Simulation summary

compound	space group	system	theory	remark	smallest-magnitude principal value of the ⁸⁹Y hyperfine tensor [MHz]	⁸⁹Y HFC principal value (middle in magnitude) [MHz]	⁸⁹Y principal hyperfine coupling constant (largest in magnitude) [MHz]
cubic Y2O3	Ia-3	Zr on Y's site, charge 0, spin 1/2, on the Y site with 6 O at a mean 2.28 Å, about C3 symmetry, nucleus: Y with 6 O at 2.25 to 2.32 Å, 3.5 Å from the atom with the most spin, mean of 3 alike	HSE	hardly checked against measurements for such a metal; the isotropic part lacks core polarization	-2.98	-3.17	-3.39